Simulation summary

[r2SCAN+D3] zirconium triiodide [P63/mcm, no. 193]: bulk modulus B0 = 15 GPa
[r2SCAN meta-GGA] BiInTeO6 [P-31c]: bulk modulus B0 = 138 GPa
[r2SCAN meta-GGA] BiRuSe [P21/c, no. 14]: bulk modulus B0 = 118 GPa
[r2SCAN meta-GGA] K2NiP2 [Cmcm, no. 63]: bulk modulus B0 = 27 GPa
[r2SCAN meta-GGA] Zr5CuZn3 [I4mm, no. 107]: bulk modulus B0 = 113 GPa
[r2SCAN meta-GGA] MgZnMoO5 [C2/m, no. 12]: bulk modulus B0 = 55 GPa
[r2SCAN meta-GGA] La4Si2O7Se3 [I41/amd, no. 141]: bulk modulus B0 = 105 GPa
[r2SCAN meta-GGA] TaIrB [Pnma]: bulk modulus B0 = 323 GPa
[r2SCAN meta-GGA] K2LaSb3O10 [I41/amd, no. 141]: bulk modulus B0 = 134 GPa
[r2SCAN+U] BaSrCoUO6 [P-1, no. 2]: bulk modulus B0 = 123 GPa
[r2SCAN meta-GGA] Ti15Ga5Sn4 [I4/mcm, no. 140]: bulk modulus B0 = 116 GPa
[r2SCAN meta-GGA] Ca2Ni9Zn8 [R-3m, no. 166]: bulk modulus B0 = 123 GPa
[r2SCAN+rVV10] Al5As3Se3 [Pmc21]: bulk modulus B0 = 53 GPa
[DFT (PBEsol)] half-Heusler TaCoSn: bulk modulus B0 = 182 GPa
[r2SCAN meta-GGA] Hf2W3Re [R-3m]: bulk modulus B0 = 245 GPa
[r2SCAN meta-GGA] Ca6GeO8 [Fm-3m, no. 225]: bulk modulus B0 = 116 GPa
[r2SCAN meta-GGA] ZrTa2C3 [C2/c, no. 15]: bulk modulus B0 = 302 GPa
[r2SCAN+rVV10] LiIn5Se8 [P4332, no. 212]: bulk modulus B0 = 58 GPa
[r2SCAN meta-GGA] ZrNiIr [P63/mmc, no. 194]: bulk modulus B0 = 221 GPa
[r2SCAN+U+rVV10] vanadium tetrafluoride [C2/c, no. 15]: bulk modulus B0 = 26 GPa
[r2SCAN meta-GGA] RaSiC3 [P6/mmm, no. 191]: bulk modulus B0 = 100 GPa
[r2SCAN meta-GGA] AcMgNi4 [F-43m]: bulk modulus B0 = 107 GPa
[r2SCAN+rVV10] NaLiSbAsO6 [R3, no. 146]: bulk modulus B0 = 70 GPa
[r2SCAN meta-GGA] Zr4Ti7SbO24 [P1]: bulk modulus B0 = 166 GPa
[r2SCAN meta-GGA] MgZr3N [Pm-3m, no. 221]: bulk modulus B0 = 133 GPa
[r2SCAN+rVV10] Cs7Ga9S16 [P2, no. 3]: bulk modulus B0 = 18 GPa
[r2SCAN meta-GGA] Y7MoSi8O28 [P1, no. 1]: bulk modulus B0 = 117 GPa
[r2SCAN meta-GGA] YScN2 [Fd-3m, no. 227]: bulk modulus B0 = 187 GPa
[r2SCAN meta-GGA] MnPdGe [P-62m]: bulk modulus B0 = 114 GPa
[r2SCAN+rVV10] BaLaPd2 [Pmmn, no. 59]: bulk modulus B0 = 40 GPa
[r2SCAN meta-GGA] Hf5Sn2N4 [P-6m2, no. 187]: bulk modulus B0 = 168 GPa
[r2SCAN meta-GGA] Nb29Se6S4 [C2/m, no. 12]: bulk modulus B0 = 96 GPa